the reaction Ni(Me-amd)2(g) + 11 AlH(CH3)2(g) → NiAl3(s) + 2 Al(Me-amd)(CH3)2(g) + 6 Al(CH3)3(g) + 11/2 H2(g), Me-amd: N,N'-dimethylacetamidinate / ωB97M-V with measured sublimation enthalpies and rev-vdW-DF2's formation energy of the solid (remark: this method missed its lab check) / reaction enthalpy at 298 K -10.51 eV